Simulation summary

Al2Ga2SbBi3 (No. 6)
functional: DFT-PBEsol
avg. NN distance at the Al site (12 neighbors): 3.411 Å